We ran HSE06 ΔSCF on r2SCAN+rVV10 geometries on a surface Hf atom (bonded to 3 O and 3 F, and to O of the adsorbate; 2.5 Å below the adsorbate-free surface's top heavy atom) beside reacted acetic acid (split into C2H3O2 (on Hf) and H (on O)) on amorphous HfO2 with 6.7 F atoms/nm² (adsorption density 0.84 nm⁻²) (remark: its lab check passed, but had no case like this; one small patch, and a learned potential made the glass; the surface is metastable, as it has a lower form; its calibration, in a metal, may not carry over; other products may be lower; less sure for a transition metal in a compound) and found that its binding energy E_b of the hafnium 4f7/2 level with respect to the vacuum level of the surface without adsorbates (calibrated to one measured line) is 22.92 eV.